When ClHI2K4 (P2/m, no. 10) is calculated with r²SCAN+rVV10, the heat of formation is -1.45 eV atom⁻¹. When GeNi2Se3 (Cc, no. 9) is calculated with DFT-r2SCAN, the heat of formation is -0.21 eV atom⁻¹. We ran r²SCAN+U+rVV10 on Br4CsNiTl (P21/m, no. 11) and found that its heat of formation is -1.12 eV atom⁻¹. When CeO12Os3Tl2 (R-3m, no. 166) is calculated with DFT-r2SCAN, the heat of formation is -1.44 eV atom⁻¹. We ran DFT-r2SCAN on Ni2PdRh (I4/mmm, no. 139) and found that its heat of formation is 0.05 eV atom⁻¹. We ran DFT-r2SCAN on CrGe2Ti8 (Immm, no. 71) and found that its heat of formation is -0.27 eV atom⁻¹. When Cl6GaIr (C2, no. 5) is calculated with r²SCAN+rVV10, the heat of formation is -1.09 eV atom⁻¹. We ran r²SCAN+rVV10 on Li2Rb2Te4Th (C2/m, no. 12) and found that its heat of formation is -1.39 eV atom⁻¹. When AsTe5Zr4 (C2/m, no. 12) is calculated with r²SCAN+rVV10, the heat of formation is -1.11 eV atom⁻¹. When BeSe4SnTl2 (I-4, no. 82) is calculated with r²SCAN+rVV10, the heat of formation is -0.54 eV atom⁻¹. When TlY(CO3)2 (C2/c) is calculated with DFT-r2SCAN, the heat of formation is -2.09 eV atom⁻¹. We ran DFT-r2SCAN on AcKO2 (R-3m, no. 166) and found that its heat of formation is -2.77 eV atom⁻¹. We ran DFT-r2SCAN on Ag2AsS2 (Pc, no. 7) and found that its heat of formation is -0.16 eV atom⁻¹. We ran r²SCAN+rVV10 on Br2CuFK (P21/m, no. 11) and found that its heat of formation is -1.46 eV atom⁻¹. We ran DFT-r2SCAN on CaMg2Pt2 (I4/mmm, no. 139) and found that its heat of formation is -0.84 eV atom⁻¹. When As2GeTe3Y6 (C2/m, no. 12) is calculated with r²SCAN+rVV10, the heat of formation is -1.67 eV atom⁻¹. We ran DFT-r2SCAN on BrCe3S8Si2 (C2/c, no. 15) and found that its heat of formation is -1.75 eV atom⁻¹. When La3NPd (Pnma, no. 62) is calculated with DFT-r2SCAN, the heat of formation is -0.97 eV atom⁻¹. When Al4LaSc (R-3m, no. 166) is calculated with DFT-r2SCAN, the heat of formation is -0.48 eV atom⁻¹. We ran DFT-r2SCAN on F2Hg3Se2 (I213, no. 199) and found that its heat of formation is -0.90 eV atom⁻¹. When Cu3Pt5 (Cmmm, no. 65) is calculated with DFT-r2SCAN, the heat of formation is -0.14 eV atom⁻¹. We ran r²SCAN+rVV10 on silver antimony selenide (Cm, no. 8) and found that its heat of formation is -0.20 eV atom⁻¹. Experimentally, AgSbSe2 (Fm-3m) has a formation enthalpy of -91 kJ/mol (298 K, EMF). When Ba8PtGa2 (C2/m) is calculated with r²SCAN+rVV10, the heat of formation is -0.34 eV atom⁻¹. We ran DFT-r2SCAN on La4CoCu3 (P4/mmm) and found that its heat of formation is -0.07 eV atom⁻¹. We ran DFT-r2SCAN on GaIr3Y2 (P63/mmc, no. 194) and found that its heat of formation is -0.90 eV atom⁻¹. We ran DFT-r2SCAN on CoPdRhS4 (Imma) and found that its heat of formation is -0.50 eV atom⁻¹. When Ba3CaH7 (Cmcm) is calculated with DFT-r2SCAN, the heat of formation is -0.56 eV atom⁻¹. When IrRhZr2 (Cmcm, no. 63) is calculated with DFT-r2SCAN, the heat of formation is -0.95 eV atom⁻¹. When Ta6VW5 (Immm, no. 71) is calculated with DFT-r2SCAN, the heat of formation is -0.09 eV atom⁻¹. When Cl14Mn3Na6 (P3, no. 143) is calculated with r²SCAN+U+rVV10, the heat of formation is -1.70 eV atom⁻¹. When AgKSe3Zr (Cmcm, no. 63) is calculated with r²SCAN+rVV10, the heat of formation is -1.23 eV atom⁻¹. When Na2TcBr6 (P21/c) is calculated with r²SCAN+rVV10, the heat of formation is -1.14 eV atom⁻¹.